Computed values

According to DFT-r2SCAN, Tc<sub>2</sub>MoB<sub>4</sub>C (space group P3m1, trigonal) has a net spin moment of 0.0 μB/atom.